{"compound": "F6 Tl1 V1 Zn1", "space_group": "Imma", "method": "r²SCAN+U", "theoretical bandgap energy [eV]": 1.85}
{"compound": "Tl4CdI6", "space_group": "P4/mnc", "experiment": "band gap = 2.8 eV", "method": "HSE06 hybrid DFT", "theoretical bandgap energy [eV]": 2.61}
{"compound": "Cl3 In1 Sn1", "space_group": "R-3", "method": "HSE06 hybrid DFT", "theoretical bandgap energy [eV]": 3.36}
{"compound": "Hf3Ni2Si3", "space_group": "Cmcm", "method": "HSE06 hybrid DFT", "theoretical bandgap energy [eV]": 0.00}
{"compound": "F6 K1 Na1 Pa1", "space_group": "P-3", "method": "HSE06 hybrid DFT", "theoretical bandgap energy [eV]": 3.42}
{"compound": "ordered W0.2Mo0.8", "space_group": "I4/m", "method": "r2SCAN meta-GGA", "theoretical bandgap energy [eV]": 0.00}
{"compound": "Pb3Zn3PoO6(PO4)2", "space_group": "P321", "method": "HSE06 hybrid DFT", "theoretical bandgap energy [eV]": 3.51}
{"compound": "RbAl(SeO3)(SeO4)", "space_group": "R-3m", "method": "HSE06 hybrid DFT", "theoretical bandgap energy [eV]": 4.78}
{"compound": "As2 Fe2 K2 O9", "space_group": "Pnma", "method": "r²SCAN+U", "theoretical bandgap energy [eV]": 1.95}
{"compound": "sodalite-type Sr4Al6O12S", "method": "GW (G0W0 from r²SCAN)", "theoretical bandgap energy [eV]": 5.72}
{"compound": "Al1 Li6 Sb3", "space_group": "P2_1/m", "method": "r2SCAN meta-GGA", "theoretical bandgap energy [eV]": 0.43}
{"compound": "Ba1 Ca1 P2 Zn1", "space_group": "Cmc2_1", "method": "r²SCAN+rVV10", "theoretical bandgap energy [eV]": 0.22}
{"compound": "La2 Mg1 O12 Sr2 Ti3", "space_group": "P2_1/c", "method": "r2SCAN meta-GGA", "theoretical bandgap energy [eV]": 2.26}
{"compound": "NbSeO5", "space_group": "P1", "method": "HSE06 hybrid DFT", "theoretical bandgap energy [eV]": 4.20}
{"compound": "Ce2TiTaN5", "space_group": "Cmc21", "method": "HSE06 hybrid DFT", "theoretical bandgap energy [eV]": 0.00}
{"compound": "Cl3 F2 Na2 Rb3", "space_group": "I4/mmm", "method": "HSE06 hybrid DFT", "theoretical bandgap energy [eV]": 6.24}
{"compound": "Ca2GaRhO6", "space_group": "P21/c", "method": "r2SCAN meta-GGA", "theoretical bandgap energy [eV]": 0.00}
{"compound": "As2 O7 Sr1 Zn1", "space_group": "P2_1/c", "method": "HSE06 hybrid DFT", "theoretical bandgap energy [eV]": 5.11}
{"compound": "Cl6 Pb1 Rb1 Sc1", "space_group": "P-31c", "method": "r²SCAN+rVV10", "theoretical bandgap energy [eV]": 4.05}
{"compound": "Ge2 La3 Pd1", "space_group": "Pnma", "method": "r2SCAN meta-GGA", "theoretical bandgap energy [eV]": 0.00}
{"compound": "Cu2 Sr3", "space_group": "R-3", "method": "r2SCAN meta-GGA", "theoretical bandgap energy [eV]": 0.00}
{"compound": "RbZrS2F", "space_group": "P21/m", "method": "r²SCAN+rVV10", "theoretical bandgap energy [eV]": 2.06}
{"compound": "Cu2FeInS4", "space_group": "I-42m", "method": "HSE06 hybrid DFT", "theoretical bandgap energy [eV]": 1.39}
{"compound": "Pa1 Sc1 Se4", "space_group": "C2/m", "method": "HSE06 hybrid DFT", "theoretical bandgap energy [eV]": 1.96}